Computed values

Ca on Hf's site next to interstitial Li in monoclinic HfO2 (P21/c) was studied in PBE0 (remark: the host may rearrange around Ca_Hf–Li_i(+1); the host may rearrange around Ca_Hf(0)), where its binding energy (positive if they attract) (Ca_Hf(0) + Li_i(+1) → Ca_Hf–Li_i(+1)) equals 0.16 eV.
P on Si's site next to interstitial F in α-quartz SiO2 (P3221) was studied in DFT-r2SCAN (remark: P_Si–F_i(0) is lower with its parts further apart; F_i can rearrange into a lower defect), where its binding energy (positive if they attract) (P_Si(+1) + F_i(-1) → P_Si–F_i(0)) equals 1.06 eV.